crystal & system & theory & remark & ΔBE(Hf 4f7/2) vs. the substrate peak [eV] \\
\hline
amorphous HfO$_2$ with 6.7 F atoms/nm² & surface Hf atom (bonded to 3 O and 4 F, and to N of the adsorbate; 2.6 Å below the adsorbate-free surface's top heavy atom) beside intact adsorbed Hf(NMe2)4, adsorbate coverage of 0.84 per nm² & PBEsol ΔSCF on r²SCAN+rVV10 geometries & its lab check passed, but had no case like this; one small patch, and a learned potential made the glass; the surface is metastable, as it has a lower form; less sure for a transition metal in a compound & 0.55 \\